- MgHfPt2 in Fm-3m, No. 225: r²SCAN incompressibility 173 GPa
- Ti6GaSb in Pm-3, No. 200: GGA-PBEsol E_f -0.38 eV/atom